First-principles data

[In(C3H4N2)(H2O)5]³⁺ dissolved in water, octahedral, singlet, ligand bound by 1 ring N, protonated at ring N; ligand, in any protonation state: imidazole
functional: ωB97M-V/SMD//B3LYP-D4 with no outer waters
In–ligand Wiberg bond order (ring N donor): 0.45
Wiberg bond index for In–O(aqua): 0.31

InGaZnO4 (P2/m), Li on Zn's site next to a vacancy of In, with its cations ordered, on the In site with 6 O neighbours at a mean 2.19 Å, net spin 1 μB at charge -1 and 2 μB at charge -2, in a metastable form at charge -1
functional: DFT-r2SCAN
remark: may be a broken-symmetry spin state; one charge is never the lowest (negative U); this method missed its lab check
E(-1/-2) - E_VBM: 0.33 eV
E_CBM - E(-1/-2): 1.46 eV